Computed values

Q: What does r²SCAN give for Os4Sb4Te3S (P1) (remark: doubtful)?
A: The average electron effective mass is 0.61 mₑ.